At the optB88-vdW//r²SCAN+rVV10 level, tetrakis(dimethylamido)hafnium adsorbed on a full inhibitor layer of butylphosphonic acid (bound by BuPO3H2 + OH* → PC4H10O3* + H2O; 3.4 per nm²) on amorphous MoO3 with 4.1 OH per nm² (a model of molybdenum's native oxide) (1.46 nm² cell) (remark: not checked against measurements; includes a rearrangement of the surface; its electronic state is in doubt; one patch of a glass that a learned potential made) shows a molecular E_ads, negative for exothermic adsorption of -1.52 eV.